First-principles data

Crystal	System	Theory	Remark	Enthalpy of mixing from the two-dimensional end members InS and GaS of the same structure type [meV/atom]
In3GaS4	2D slab	PBEsol	doubtful: the cell and its end members may not have kept one structure	12.84